r2SCAN run on Hf3N4 in R-3m finished: formation energy = -1.79 eV/atom
r²SCAN+rVV10 run on BiBa₂Se₄ in Pbam, No. 55 finished: formation energy = -1.45 eV/atom